First-principles data

compound & symmetry & functional & remark & CBM effective mass [m0] \\
\hline
aluminium monoxycarbide & P-4m2, tetragonal & DFT-PBEsol & - & 0.26 \\
Na3TeO4Cl & P-43m & DFT-PBEsol & doubtful: two programs disagree under PBEsol & 0.52 \\
Fr2MgTe2 & Ibam & DFT (r2SCAN) & - & 0.22 \\
SnPbSi2O8 & C2/m & r²SCAN+rVV10 & - & 0.27 \\
YCuSe$_{2}$ (yttrium copper selenide) & R-3m, rhombohedral & DFT (r2SCAN) & - & 0.66 \\
BaB2GeO6 & R-3 & DFT (r2SCAN) & - & 1.20 \\
NaRhSe$_{2}$ (sodium rhodium selenide) & P-3m1, trigonal & DFT-PBEsol & - & 0.25 \\
MgCdGe2P4 & I-4 & GLLB-SC & doubtful & 0.25 \\
RbIrSe2 & R-3m & DFT-PBEsol & - & 0.28 \\
MgCd4S2Te3 & R3m & DFT (r2SCAN) & - & 0.13 \\
Mg2Ga2O5 & R3m & DFT-PBEsol & - & 0.26 \\
InGa4PSb4 & I-4 & DFT (r2SCAN) & - & 0.03 \\
Hf$_{3}$S$_{4}$Se$_{2}$ & P3m1, trigonal & rVV10 & - & 0.62 \\
HgInAlTe$_{4}$ (mercury indium aluminum telluride) & I-4, tetragonal & DFT-PBEsol & - & 0.10 \\
TaInF$_{6}$ (tantalum indium fluoride) & Fm-3m, cubic & DFT (r2SCAN) & - & 3.31 \\
Na$_{2}$MgSiSe$_{4}$ & I-42m, tetragonal & PBEsol+D4 & doubtful & 0.43 \\
MgZn$_{5}$S$_{2}$Se$_{2}$Te$_{2}$ & C2, monoclinic & mBEEF & - & 0.17 \\
FrCs$_{2}$ScF$_{6}$ (francium cesium scandium fluoride) & I4/m, tetragonal & DFT (r2SCAN) & - & 0.46 \\
Mg6GeO8 & Fm-3m & DFT (r2SCAN) & - & 0.38 \\
CaAl$_{2}$Ge$_{2}$O$_{8}$ & P-3, trigonal & DFT-PBEsol & - & 0.44 \\
SnTaAsO$_{6}$ & P312, trigonal & hybrid DFT (HSE06) & - & 0.77 \\
TlCdFI$_{2}$ & P2$_{1}$/m, monoclinic & hybrid DFT (HSE06) & doubtful & 0.54 \\
Pb$_{6}$SiO$_{8}$ & F-43m, cubic & DFT (r2SCAN) & - & 0.46 \\
NbRhSi (niobium rhodium silicide) & F-43m, cubic & WC & - & 0.17 \\